HSE06 on r2SCAN geometries gives a Zn atom (bonded to 4 O at 1.95 to 2.05 Å) (the lower in coupling of 2 such) in amorphous In-Ga-Zn oxide (In:Ga:Zn = 1:1:2) (defect-free, quenched sample 1) (remark: such values missed their lab check; a learned potential made the glass) a ⁶⁷Zn C_Q of -18.7 MHz.

r²SCAN gives a Zn atom (neighbours O at 1.90, 1.91 and 2.12 Å; H at 1.63 Å; nearest metal Ga at 3.00 Å; 1.63 Å from the defect) at an O vacancy holding two H (charge 0; as two H on metals; the missing O was bonded to 2 Ga and 1 Zn; nearest metals Ga at 1.7 Å, Ga at 1.9 Å, Zn at 2.0 Å, Zn at 3.8 Å and In at 3.9 Å) in InGaZnO₄ in the amorphous phase (remark: such values missed their lab check; a learned potential made the glass) a ⁶⁷Zn C_Q of 31.0 MHz and a quadrupolar asymmetry parameter ηQ of 0.60.